According to HISS, Nb2CrMn [Fm-3m] (+2% uniaxial strain along [001]) has a cell volume per atom of 14.5 Å³/atom.
According to HSE06, NiLaGe3 [I4mm] has a cell volume per atom of 18.7 Å³/atom.